DFT results

PBEsol (partly with r²SCAN force constants) + T-matrix run on 4H-SiC, Zr_{C} defect, 4H, C k site, +2 charge state, off-center Zr (remark: not checked against measurements; the defect's scattering is probably a little low; a weak resonance can come from the cell's size; from a small supercell, whose images affect the defect strongly) finished: resonant phonon-scattering frequency = 2.9 THz